Calculated properties

- ordered ZnS0.75Se0.25 (space group No. 186), arsenic at the selenium position (As_Se), substituted fraction x = 1/6: PET-MAD-S 1.6 (machine-learned potential) substitution energy 2.03 eV
- HfV2O7 (space group Pa-3), Ge substituting for V, 1 in 8: DFT (r2SCAN) (remark: doubtful: two programs disagree under PBEsol) substitution energy 5.51 eV
- KAuC2 (space group No. 123), mercury at the gold position (Hg_Au), substituted fraction x = 1/8: mBEEF (remark: doubtful: it includes the strain energy of another functional's geometry) substitution energy 1.81 eV
- γ′-Pt3Al, beryllium at the aluminum position (Be_Al), substituted fraction x = 1/8: r2SCAN+D3(BJ) substitution energy 1.94 eV
- HfSn2PtS8 (space group No. 156), selenium at the sulfur position (Se_S) (site 6 of 8), substituted fraction x = 1/24: vdW-DF3-opt2 substitution energy 0.36 eV
- ordered Ga0.2Al0.8As0.6Sb0.4 (space group No. 119), germanium at the aluminum position (Ge_Al) (site 1 of 2), substituted fraction x = 1/20: SevenNet-0 (machine-learned potential) substitution energy 0.85 eV
- W (space group Im-3m), Ta substituting for W, 1 in 32: hybrid DFT (HSE06) (remark: doubtful: it includes the strain energy of another functional's geometry) substitution energy -0.64 eV
- La2Cd2PSbO2 (space group P4mm), N substituting for O, 1 in 8: SevenNet-0 (machine-learned potential) substitution energy 3.93 eV
- ordered BeS0.5Se0.5 (space group No. 115), arsenic at the sulfur position (As_S), substituted fraction x = 1/16: r2SCAN+D4 substitution energy 3.43 eV
- Cu2CdSnTe4 (space group I-42m), I substituting for Te, 1 in 16: DFT (LDA) (remark: doubtful: it includes the strain energy of another functional's geometry) substitution energy -0.02 eV
- Ag5Al3 (space group No. 115), silicon at the aluminum position (Si_Al) (next to 8 Ag and 4 Al), substituted fraction x = 1/12: DFT (PBEsol) substitution energy 0.81 eV
- Mg2ZnO3 (space group P-3m1), Bi substituting for Zn, 1 in 4: BLYP (remark: doubtful: it includes the strain energy of another functional's geometry) substitution energy 4.55 eV
- ZrSe2 (zirconium(IV) selenide) (space group No. 129), antimony at the selenium position (Sb_Se) (8-fold site), substituted fraction x = 1/16: PET-OMat-S (machine-learned potential) substitution energy 1.83 eV
- Y2RuNi3Ga4 (space group No. 115), tin at the gallium position (Sn_Ga) (site 2 of 3), substituted fraction x = 1/16: SG4 (remark: doubtful: it includes the strain energy of another functional's geometry) substitution energy 0.18 eV
- SrCu3O4 (space group Pm-3n), In substituting for Cu, 1 in 12: DFT (r2SCAN) substitution energy -1.35 eV
- Ti2Sn (space group No. 194), hafnium at the titanium position (Hf_Ti) (14-fold site), substituted fraction x = 1/24: PET-OMat-S (machine-learned potential) substitution energy -0.01 eV